Q: What does RPBE ΔSCF on r²SCAN+rVV10 geometries give for a surface Ta atom (bonded to 10 Ta, and to O of the adsorbate; 0.1 Å above the adsorbate-free surface's top heavy atom; one of 2 alike) beside intact adsorbed EtOH on bare Ta(110) (coverage 0.81 per nm²) (remark: at best metastable, as a reacted form is lower)?
A: The core-level Ta 4f7/2 binding energy (from the Fermi level, calibrated to one measured line) is 22.06 eV and the core-level Ta 4f7/2 binding-energy shift (relative to the substrate's own line) is 0.49 eV.

Task: estimate the HSE06 on r²SCAN geometries result for an In atom (bonded to 5 O; 3.24 Å from the defect) at interstitial H (charge +1; as a hydroxyl; nearest metals In at 2.7 Å, In at 2.7 Å, In at 2.7 Å, In at 3.2 Å and In at 3.2 Å) in a-InGaZnO (In:Ga:Zn = 10:1:1) (remark: such values missed their lab check, which had only other elements; a learned potential made the glass; the structure isn't a minimum in HSE06).
Answer: quadrupole coupling C_Q of ¹¹⁵In 263 MHz

Q: What does PBEsol give for the band of the antisymmetric C-H stretch of CH3 bonded to C (the lower in wavenumber of 2 such; one mode per cell) at the reacting site after the step O-MoCl4* + BEt3 → O-MoEtCl3* + BEt2Cl (earlier: MoCl5 binds at O-H and loses Cl as HCl) on hydroxylated (101) face of α-cristobalite SiO2 with 4.9 OH nm⁻² present as single silanols (1.6 nm² supercell) (remark: not checked against measurements; the product may have lower forms)?
A: The infrared intensity (per cell, field normal to the surface) is 0.5 km/mol.

Q: What does DD-RSH-CAM give for a W-for-Sb substitution (WSb) in stibnite antimony sulfide (space group Pnma) (at the 4c position, 5 × S at ⟨d⟩ = 2.70 Å)?
A: The distance from the W atom to its nearest neighbour, S (charge +3) is 2.24 Å, the displacement of the W atom from the lattice site (charge +3) is 0.30 Å, the distance from the W atom to its nearest neighbour, S (charge +2) is 2.34 Å, the displacement of the W atom from the lattice site (charge +2) is 0.31 Å, the distance from the W atom to its nearest neighbour, S (charge +1) is 2.38 Å and the displacement of the W atom from the lattice site (charge +1) is 0.25 Å.

Q: What does dielectric-dependent r²SCAN hybrid on r²SCAN geometries give for substitutional Ga on the In site at the In-core 30° Shockley partial in InP (indium phosphide) (space group F-43m) (Burgers vector 1/6⟨112⟩, line along ⟨110⟩, glide plane (111), core structure: glide set, with its core atoms paired along the line, one defect per 16.7 Å of line) (remark: the same calculation in r2SCAN missed its lab check in Si)?
A: The binding energy to the dislocation (positive if they attract, charge 0) is 0.15 eV.

Task: estimate the LAK on r²SCAN geometries result for the P-4m2 phase of GaAlAs2 with cadmium substituted for 6.25% of its aluminum atoms (6.8×10²⁰ dopants per cm³) (chemically ordered alloy, periodic neutral impurities, r2SCAN lattice of the undoped host, spin-orbit coupling neglected) (remark: not checked against measurements).
Answer: Fermi level below the valence band edge (undoped host with as many holes in jellium) 0.185 eV

Q: What does HSE06 give for wurtzite AlN with Sr on 12.5% of the cation sites and Hf on 12.5% of the cation sites (stress-free, one quasi-random Al36Sr6Hf6N48 cell) (remark: not checked against measurements)?
A: The lattice constant a is 3.275 Å and the lattice constant c is 5.159 Å.

Q: What does ωB97M-V/SMD//B3LYP-D4 with no outer waters give for aqueous [TiCl3(OH)(H2O)2]⁻ (octahedral, doublet)?
A: The intrinsic atomic orbital charge on Ti is 1.16 e, the mean intrinsic atomic orbital charge per Cl ligand is -0.67 e, the mean intrinsic atomic orbital charge per water ligand is 0.14 e, the intrinsic atomic orbital charge on the hydroxide ligand is -0.43 e, the intrinsic atomic orbital charge on the most positive H is 0.428 e and the spin population on Ti is 0.97.